Computed values

C2H5 adsorbed on Ir(111) precovered with 1.9 (EtCp) per nm², 1.61 nm² cell by rev-vdW-DF2 => shortest bond from adsorbate C to surface Ir 2.13 Å, longest C-H bond length within the adsorbate 1.11 Å, C-C bond length within the adsorbate 1.52 Å